Simulation summary

compound; space group; functional; result
CsCd2ScBr8; C2/m, no. 12; r2SCAN+rVV10; "effective mass of holes at an angle of 13° to [101] 0.96 m₀; effective mass of holes at an angle of 21° to [10−1] 4.5 m₀; b-axis hole mass mh,b 10 m₀"
RbPtPaTe3; Cmcm, no. 63; r2SCAN+rVV10; "hole effective mass along [100] 0.49 m₀; hole eff. mass (c direction) 2.7 m₀"
ZnNiFeO(PO4)2; Pnma, no. 62; r2SCAN+U; "b-axis hole mass mh,b 0.65 m₀; hole effective mass along [100] 13 m₀"
Ca5In2Sb6; Pbam; r2SCAN+rVV10; "hole eff. mass (c direction) 0.17 m₀; b-axis hole mass mh,b 1.1 m₀; hole effective mass along [100] 3.0 m₀"
CoFe2Br8; C2/m; r2SCAN+U+rVV10; "b-axis hole mass mh,b 1.0 m₀; effective mass of holes at an angle of 13° to [101] 3.0 m₀; effective mass of holes at an angle of 26° to [10−1] 18 m₀"
h-ytterbium manganite; -; r2SCAN+U; "effective hole mass parallel to the ab plane 5.1 m₀; hole eff. mass (c direction) 24 m₀"
C5H5N3O4; P21/c; r2SCAN+rVV10; "b-axis hole mass mh,b 4.5 m₀; mh* (27° from a) 9.2 m₀; effective mass of holes at an angle of 10° to [101] 14 m₀"
Cs3Bi(AsO4)2; P-3m1, no. 164; r2SCAN; "effective hole mass parallel to the ab plane 1.6 m₀; hole eff. mass (c direction) 2.4 m₀"
K2BaCaSb2; Pmc21; r2SCAN+rVV10; "hole eff. mass (c direction) 0.56 m₀; hole effective mass along [100] 0.80 m₀; b-axis hole mass mh,b 34 m₀"
Tl2VBr4Cl2; C2/m; r2SCAN+U+rVV10; "hole effective mass at 4° from the normal to the bc plane 1.4 m₀; b-axis hole mass mh,b 3.6 m₀; hole effective mass at 4° from the c axis 4.1 m₀"
Sr3La3Zn2RuO12; Cm, no. 8; r2SCAN; "b-axis hole mass mh,b 0.48 m₀; out-of-plane hole effective mass (⊥ ab) 0.63 m₀"
K2BiWO4(PO4); Ibca, no. 73; r2SCAN; "hole effective mass along [100] 0.82 m₀; b-axis hole mass mh,b 19 m₀"
C16H6CoN10; P21/c, no. 14; r2SCAN+rVV10; "b-axis hole mass mh,b 1.4 m₀; hole eff. mass (c direction) 1.9 m₀"
β-bismuth triborate; -; r2SCAN; "b-axis hole mass mh,b 0.79 m₀; hole effective mass along [100] 1.9 m₀; out-of-plane hole effective mass (⊥ ab) 21 m₀"
Cs2YNpS4; P2/m, no. 10; r2SCAN+rVV10; "b-axis hole mass mh,b 1.4 m₀; mh* (7° from a) 8.5 m₀; m* of holes at 7° from the normal to (001) 42 m₀"
3R-molybdenum sulfide selenide; R3m, no. 160; r2SCAN+rVV10; "effective hole mass parallel to the ab plane 0.74 m₀; hole eff. mass (c direction) 1.1 m₀"
Sr3SnSe4; Pmm2, no. 25; r2SCAN+rVV10; "hole eff. mass (c direction) 0.17 m₀; hole effective mass along [100] 0.26 m₀; b-axis hole mass mh,b 22 m₀"
Sn2P2Se6; P21/c; r2SCAN+rVV10; "effective mass of holes at an angle of 20° to [101] 0.53 m₀; b-axis hole mass mh,b 0.68 m₀; effective mass of holes at an angle of 15° to [10−1] 2.8 m₀"
NaCd(BF4)F2; C2, no. 5; r2SCAN; "m* of holes at 16° from the normal to (001) 1.6 m₀; mh* (16° from a) 2.8 m₀"
NaLiPdSe2; Cmc21, no. 36; r2SCAN; "b-axis hole mass mh,b 0.99 m₀; hole eff. mass (c direction) 1.2 m₀; hole effective mass along [100] 1.5 m₀"
CuSe3O9; Cc, no. 9; r2SCAN; "hole eff. mass (c direction) 6.2 m₀; b-axis hole mass mh,b 24 m₀"
Zn3MnCr8Se16; R3m, no. 160; r2SCAN; "effective hole mass parallel to the ab plane 2.2 m₀; hole eff. mass (c direction) 4.5 m₀"
Tl3ICl2; Immm, no. 71; r2SCAN+rVV10; "b-axis hole mass mh,b 0.19 m₀; hole effective mass along [100] 0.96 m₀; hole eff. mass (c direction) 1.2 m₀"
C10H10N6; P-1, no. 2; r2SCAN+rVV10; "mh* (3° from a) 1.8 m₀; effective mass of holes at an angle of 2° to [01−1] 8.8 m₀"